Computed values

Zn5SbO7F [P213] / HSE06 / formation energy from the elements: -1.6 eV per atom
lithium thorium telluride Li2ThTe3 [Fddd], (103) facet / r²SCAN / surface energy per unit area: 0.3 J m⁻²
AgIn27As27I [R3] / HSEsol / formation energy from the elements: -0.3 eV per atom
pyrochlore Lu2Ge2O7, chlorine interstitial defect / r2SCAN, against HSE06's band edges / donor transition level below the conduction band minimum: 2.74 eV / EA − EV: 2.56 eV / depth of the deepest CTL from the closest band edge: 2.56 eV
AgBiS2 [P3m1] / r²SCAN / compression modulus: 62 GPa
GaSnSbO6 [Pnc2] / r²SCAN / lowest antisite pair formation energy: 0.25 eV
ZnInAlSnN4 [Pc] / r2SCAN+rVV10 / ρ: 6.10 g/cm3 / energy above the convex hull of competing phases: 5 meV atom⁻¹ / E_coh per atom: 4.37 eV per atom
TlAt [Fm-3m], hydrogen interstitial defect / r2SCAN, against HSE06's band edges / donor transition level below the conduction band minimum: 1.19 eV / EA − EV: 1.02 eV / depth of the deepest CTL from the closest band edge: 1.02 eV / ΔE_form(H_i, q = +1) at the VBM: 1.19 eV
GeV2F12 [P21] / r2SCAN+U+rVV10 / mean atomic volume: 12 Å^3/atom
titanium copper oxide Ti2Cu2O [P-3m1] / r²SCAN / ρ: 6.44 g/cm3 / energy above the convex hull of competing phases: 226 meV atom⁻¹ / E_coh per atom: 4.98 eV per atom / N(EF): 0.49 per eV per atom
orthorhombic DyAlO3 / G0W0 from r2SCAN (remark: 4f levels left out) / minimum direct band gap Eg (G0W0 on r2SCAN): 8.57 eV / lowest direct bandgap relative to the fundamental bandgap (one-shot GW from r2SCAN): 0.00 eV
LiTiTa3N5 [C2/m] / r²SCAN / net spin moment: 0.0 μB per atom